DFT results

compound  system  functional  remark  result
CH₄/a-SiO₂ (2.1 OSiMe3 nm⁻², 2.1 OH nm⁻²)  not dissociated, surface concentration 0.69E14 cm-2  RPBE-D3//r²SCAN+rVV10  not checked against measurements; one small patch, and a learned potential made the glass; the surface is metastable, as it has a lower form  energy of adsorption, negative when adsorption is favorable -0.23 eV
SiMe3Cl adsorbed on Si(110), with one H on each top Si atom  not dissociated, surface concentration 0.80E14 cm-2  RPBE-D3//r²SCAN+rVV10  not checked against measurements  energy of adsorption, negative when adsorption is favorable -0.31 eV
N₂H₄ adsorbed on the MeCp-precovered Ir(111) surface (1.9 MeCp/nm²)  in-plane cell area 1.61 nm²  optB88-vdW//rev-vdW-DF2  the same calculation in rev-vdW-DF2 missed its lab check on clean surfaces  Ead (negative = bound) -1.26 eV
Ni(acac)2 precursor on bare Cu(111)  not dissociated, surface concentration 0.67E14 cm-2  rev-vdW-DF2  the same calculation in r2SCAN+rVV10 missed its lab check  energy of adsorption, negative when adsorption is favorable -1.40 eV
Ni(PF₃)₄ on Al/Ni-terminated NiAl(110) in the presence of preadsorbed nickel (21.9 × 10¹⁴ atoms/cm²)  in-plane cell area 1.64 nm²  optB88-vdW//rev-vdW-DF2  the same calculation in rev-vdW-DF2 missed its lab check on clean surfaces; the program warned about an electronic state  Ead (negative = bound) -0.75 eV; ΔE_ads relative to the clean surface (positive = weaker adsorption) -0.11 eV
Ta((CH3)3CN)(N(CH3)2)3 adsorbed on N-terminated ε-TaN(10-11)  -  rev-vdW-DF2  this method missed its lab check; some starts fell apart, so it may be short-lived  Ead (negative = bound) -4.03 eV; ΔEf [Ta(s), CH₄(g), NH₃(g), H₂(g) reference] 3.73 eV
MoF₄ on Si-terminated tetragonal MoSi₂(112)  -  rev-vdW-DF2  this method missed its lab check; some starts fell apart, so it may be short-lived  Ead (negative = bound) -2.98 eV; formation energy relative to Mo(s), HF(g) and H₂(g) -2.61 eV
HF on GaN(101̄0) where each outermost Ga holds one OH and each outermost N holds one H  not dissociated, surface concentration 1.01E14 cm-2  HSE06-D3//r²SCAN+rVV10  not checked against measurements  energy of adsorption, negative when adsorption is favorable -0.77 eV